crystal	symmetry	theory	E(VB) − E(VB−1) [eV]
AgCuF4	I4/mcm	r2SCAN	0.00
LiAsSe2	P1	r2SCAN	0.34